Simulation summary

With r2SCAN+rVV10, we obtain for monoclinic MoRe2S3Se2Te (Cm, No. 8) (remark: doubtful: the cell and its end members may not have kept one structure) a mixing enthalpy with respect to Cm Mo3S3Se2Te and Cm Re3S3Se2Te of -7.926 meV atom⁻¹.